Simulation summary

Compound; Method; Shortest bond from adsorbate C to surface Ru [Å]; Shortest bond from adsorbate O to surface Ru [Å]; Longest C-C bond length within the adsorbate [Å]; C-O bond length within the adsorbate [Å]
cyclo[C(C(CH2)2)CH(O)CHC(CH)CHCH](ads) on Ru(0001); rev-vdW-DF2; 2.00; 1.98; 1.54; 1.42